α-cristobalite SiO2(101) slab with 4.9 single Si–OH groups per square nanometer of surface, reaction O-SiH2I* + OH → O-SiHI* + H2O (hydrogen abstraction by a radical; following O-H* + SiH2I2 → O-SiH2I* + HI; the grafted Si is bonded to one O of the surface), cell area 1.63 nm² by HSE06-D3(BJ)//r²SCAN+rVV10 (remark: not checked against measurements; no other adsorption site was searched) => reactant adsorption energy (negative if bound) -0.34 eV
F/NH-terminated β-Si3N4(0001) (6.0 F/nm², 6.0 NH/nm²), ligand transfer F* + GeCl4 → Cl* + GeFCl3, which hands Cl to a top Si atom (originally bonded to 3 N and 1 F), 1.50 nm² supercell by ωB97M-V//r²SCAN+rVV10 with a CCSD(T) cluster correction (remark: not checked against measurements) => adsorption energy before reaction (negative if bound) -0.42 eV, E_rxn, isolated reactants to isolated products 0.74 eV, E(adsorbed products) − E(separated reactants) 0.23 eV, energy of the desorbed gaseous product relative to its adsorbed state 0.51 eV
otherwise H-covered InN(0001), reaction NH3(g) + C2H5* → NH2* + C2H6(g) (exchange with a surface group; the molecule's H atom bonds to the surface group's C atom, and the rest of the molecule stays on the surface) at a surface In atom, H on three top atoms in four, a neighbouring In bears H, 1.30 nm² cell by ωB97M-V//r²SCAN+rVV10 (remark: not checked against measurements) => adsorption energy before reaction (negative if bound) -1.65 eV, energy of reaction between isolated reactants and isolated products -0.70 eV, reaction energy excluding product desorption (separated reactants to adsorbed products) -0.63 eV
fluorinated wurtzite ZnO(10-10) with 11.9 F/nm², ligand transfer F* + TiBr4 → Br* + TiFBr3, which hands Br to a top Zn atom (originally bonded to 4 F and 1 O), 1.34 nm² supercell by HSE06-D3(BJ)//r²SCAN+rVV10 (remark: not checked against measurements; a ligand has nearly transferred in the adsorbed state; the surface is metastable, as it has a lower form) => adsorption energy before reaction (negative if bound) -1.78 eV
monolayer MoS2, with one top S in 16 missing, etch step SF4(g) → F (on 3 Mo) + SF3 (near the surface, with no covalent bond to it) (SF4 breaking its S-F bond), 1.40 nm² cell by HSE06-D3(BJ)//r²SCAN+rVV10 (remark: not checked against measurements) => reactant adsorption energy (negative if bound) -0.38 eV
unpassivated AlN(10-10) surface, etch step CF3I(g) → CF2 (on 1 Al) + F (on 1 Al) + I (on 1 Al), where the CF2 is held only through its F, with no bond from its C to the surface (CF3I breaking its C-I bond), cell area 0.93 nm² by rev-vdW-DF2//r²SCAN+rVV10 (remark: not checked against measurements) => reactant adsorption energy (negative if bound) -1.11 eV
unpassivated InAs(110) surface, etch step CH3F(g) → CH3 (on 1 As) + F (on 1 In) (CH3F breaking its C-F bond), cell area 1.57 nm² by r²SCAN+rVV10 (remark: not checked against measurements) => reactant adsorption energy (negative if bound) -0.45 eV, ΔE_rxn from isolated reactants to product -1.25 eV
dimerized Ge(100)-(2×1), θ(H) = 1 ML, one H on every dimer atom, reaction Ge-H* + Ta(NMe2)5 → Ge-Ta(NMe2)4* + HNMe2 (ligand exchange on a hydrogen-ended surface), 1.28 nm² supercell by RPBE//r²SCAN+rVV10 (remark: not checked against measurements) => adsorption energy before reaction (negative if bound) 0.73 eV, energy of reaction between isolated reactants and isolated products 0.31 eV
mono-F-terminated Si(111), one F per top-layer Si, etch step (*Si)SiF3 + Br(g) → *Si• + SiBrF3(g) (Br• breaking the last Si-Si back bond; once the site has reacted with 2 F2), 1.15 nm² supercell by RPBE//r²SCAN+rVV10 (remark: not checked against measurements; an adsorbed atom starts beneath the surface; without the halogen atom's spin-orbit coupling) => adsorption energy before reaction (negative if bound) 0.06 eV, E_rxn, isolated reactants to isolated products -2.86 eV, E(adsorbed products) − E(separated reactants) -2.56 eV
α-AlF3(01-12) with an added AlF3 monomer, ligand transfer F* + AlCl(CH3)2 → Cl* + AlF(CH3)2, which hands Cl to the added Al atom (originally bonded to 5 F; already with 1 Cl in place of as many F), 1.92 nm² supercell by ωB97M-V//r²SCAN+rVV10 (remark: not checked against measurements) => adsorption energy before reaction (negative if bound) -2.16 eV, E_rxn, isolated reactants to isolated products 0.29 eV, E(adsorbed products) − E(separated reactants) -2.45 eV, energy of the desorbed gaseous product relative to its adsorbed state 2.73 eV
bare Ru(0001), reaction RuO4 → RuO3* + O* (dissociative adsorption), 1.01 nm² cell by r²SCAN+rVV10 (remark: not checked against measurements) => adsorption energy before reaction (negative if bound) -4.76 eV
dimerized Si0.5Ge0.5(100) with OH at the Si end and H at the Ge end of each dimer, on alternating sides of the row, etch step (*Ge)2(*GeH)Si(OH) + HF(g) → (*Ge)2SiF(OH) + *GeH2 (HF breaking the Si-Ge dimer bond), cleavage of the 2.46 Å bond of the Si initially coordinated by O at 1.66 Å and Ge at 2.39, 2.39 and 2.46 Å, cell area 1.22 nm² by r²SCAN+rVV10 (remark: not checked against measurements; one random arrangement of the alloy) => reactant adsorption energy (negative if bound) -0.67 eV, ΔE_rxn from isolated reactants to product -1.46 eV
GaN(0001), with three Cl for every four top Ga atoms, ligand transfer Cl* + Zn(C2H5)2 → C2H5* + ZnCl(C2H5), which hands C2H5 to a top Ga atom (originally bonded to 3 N and 2 Cl), 1.05 nm² cell by r²SCAN+rVV10 (remark: not checked against measurements; the polar slab has an unscreened field) => adsorption energy before reaction (negative if bound) -0.63 eV, E(adsorbed products) − E(separated reactants) -0.76 eV
otherwise H-covered 3C-SiC(001)-2×1, reaction H(g) + CH3* → CH2* + H2(g) (abstraction by a radical) at a surface Si atom, a neighbouring Si bears H, 1.52 nm² cell by r²SCAN+rVV10 (remark: not checked against measurements; the surface has already gained unpaired spins) => adsorption energy before reaction (negative if bound) -0.69 eV
clean GaSb(110), reaction H2O(g) → OH* + H* (dissociative adsorption; OH goes to the Ga atom and H to the Sb atom) at two bonded surface atoms (bare Ga and bare Sb), 1.58 nm² cell by r²SCAN+rVV10 (remark: not checked against measurements) => adsorption energy before reaction (negative if bound) -0.83 eV, energy of reaction, from isolated reactants to product -0.03 eV
bare GaAs(110), etch step *GaF2 + HF(g) → *GaF2-F + H (on 1 As), where F is shared with Ga (HF splitting its H-F bond; once the site has reacted with 2 HF), 1.35 nm² cell by rev-vdW-DF2//r²SCAN+rVV10 (remark: not checked against measurements) => reactant adsorption energy (negative if bound) -0.61 eV, ΔE_rxn from isolated reactants to product -0.64 eV
fluorinated (111) surface of cubic bixbyite In2O3, 3.4 F atoms/nm², ligand transfer F* + HCl → Cl* + HF, which hands Cl to a top In atom (originally bonded to 3 O and 3 F), 1.78 nm² supercell by HSE06-D3(BJ)//r²SCAN+rVV10 (remark: not checked against measurements; the reagent may bind far more strongly at the surface's O) => adsorption energy before reaction (negative if bound) -0.23 eV
bare amorphous Al2O3, etch step *AlBr + HBr(g) → *AlBr-Br + H (on 1 Br) (HBr splitting its H-Br bond; once the site has reacted with 1 HBr), at a site with one Al that starts bonded to O at 1.71, O at 1.79, O at 1.82 and Br at 2.27 Å, 1.11 nm² cell by rev-vdW-DF2//r²SCAN+rVV10 (remark: not checked against measurements; one patch of a glass that a learned potential made) => reactant adsorption energy (negative if bound) -0.62 eV
amorphous HfOF2, ligand transfer F* + Al(CH3)3 → CH3* + AlF(CH3)2, which hands CH3 to a top Hf atom (originally bonded to 6 F), 1.39 nm² cell by ωB97M-V//r²SCAN+rVV10 (remark: not checked against measurements; one site of one small amorphous model) => adsorption energy before reaction (negative if bound) -1.47 eV, E_rxn, isolated reactants to isolated products 0.19 eV, E(adsorbed products) − E(separated reactants) -1.81 eV, energy of the desorbed gaseous product relative to its adsorbed state 2.00 eV
H-saturated diamond(111) surface with each top C bearing one H, etch step (*C)3CH + I(g) → (*C)3C• + HI(g) (I• taking H), 0.88 nm² supercell by RPBE//r²SCAN+rVV10 (remark: not checked against measurements; the gas has taken charge in one state, which semilocal DFT tends to put too low; without the halogen atom's spin-orbit coupling) => adsorption energy before reaction (negative if bound) -0.52 eV
hydroxylated β-Ga2O3 substrate, (010) face, OH site density 5.8 nm^-2 (terminal) and 5.8 nm^-2 (bridging), reaction O-H* + In(NMe2)3 → O-In(NMe2)2* + HNMe2 (first ligand exchange), 1.37 nm² supercell by r²SCAN+rVV10 (remark: not checked against measurements; a more strongly bound state lies off this path) => adsorption energy before reaction (negative if bound) -2.21 eV
LaCl3(10-10) slab, ligand transfer Cl* + Hhfac → hfac* + HCl, which hands hfac to a top La atom (originally bonded to 8 Cl), 1.96 nm² supercell by RPBE//r²SCAN+rVV10 (remark: not checked against measurements) => adsorption energy before reaction (negative if bound) 0.26 eV, E_rxn, isolated reactants to isolated products 0.35 eV, E(adsorbed products) − E(separated reactants) 0.42 eV, energy of the desorbed gaseous product relative to its adsorbed state -0.07 eV
ZnF2(110) slab, ligand transfer F* + AlCl(CH3)2 → CH3* + AlFCl(CH3), which hands CH3 to a top Zn atom (originally bonded to 5 F; already with 1 CH3 in place of as many F), 1.65 nm² supercell by HSE06-D3(BJ)//r²SCAN+rVV10 (remark: not checked against measurements) => adsorption energy before reaction (negative if bound) -2.15 eV, E(adsorbed products) − E(separated reactants) -1.18 eV
clean Al(111), reaction SiH2Cl2 → SiH2Cl* + Cl* (dissociative adsorption), 1.10 nm² supercell by RPBE//r²SCAN+rVV10 (remark: not checked against measurements) => adsorption energy before reaction (negative if bound) 0.04 eV, energy of reaction, from isolated reactants to product 0.02 eV, ΔE_rxn from the separated reactants to the product, at the most favourable site found -0.11 eV